A (110)-oriented surface of cubic europium difluoride (EuF2 termination above EuF2) was studied in DFT-r2SCAN, where its outward displacement of the outermost Eu atoms relative to the slab centre equals -0.13 Å and its outward displacement of the outermost F atoms relative to the slab centre equals -0.10 Å.